| compound | space group | system | method | remark | result |
|---|---|---|---|---|---|
| tetragonal Ru₂Al₃ | I4/mmm | antisite mixing between the sublattices, LRO parameter η = 0.00 (η = 1 perfectly ordered, η = 0 random), spins initialized parallel | LDA on PBEsol geometries | the lattice partly rebuilt itself on relaxing; a cell changed shape, which a film might not allow; relaxed without spin | density of states at the Fermi level 0.54 states/(eV atom); energy above the perfect crystal 0.325 eV/atom |
| tetragonal TaP | I4₁md | freestanding 0.57 nm thick membrane with (001) surface orientation, made, 4-atomic-layer slab, asymmetric termination, ordered F adsorption on the Ta-terminated top side at a coverage of 9 × 10¹⁴ atoms/cm² | PBEsol on rescaled r2SCAN geometries | - | density of states at the Fermi level (per atom of the conductor) 0.555 states/(eV atom) |
| CuAl2 | I4/mcm | free-standing 1.1 nm thick (100) film, 11 atomic layers, both faces Al-terminated and cut 1.09 Å above the next Al layer, with 3.5 N atoms/nm² adsorbed in an ordered layer on the top face | r²SCAN | partly reconstructed from the ideal cut | density of states at the Fermi level (per atom of the conductor) 0.448 states/(eV atom) |
| cubic RuAl | Pm3̄m | randomly distributed Mg_Ru substitutional defects, c = 2.8/100 per lattice site, or 6% relative to Ru sites only | LDA on PBEsol geometries | - | density of states at the Fermi level 0.73 states/(eV atom) |